{"compound": "La2TiO5", "space_group": "Cmcm", "method": "HSE", "magnetic moment per atom [Bohr magnetons per atom]": 0.00}
{"compound": "Nd3Ni2Sn7", "space_group": "Cmmm", "method": "r²SCAN", "remark": "4f levels left out", "calculated electronic band gap [eV]": 0.00}